First-principles data

HSE06 run on Ir5RhCo4 (space group Amm2) (remark: doubtful: the cell isn't fully relaxed) finished: volume = 14 Å³/atom
PET-MAD-S 1.6 (machine-learned potential) run on Tl2SrSnTe4 (space group I-42m) finished: volume = 36 Å³/atom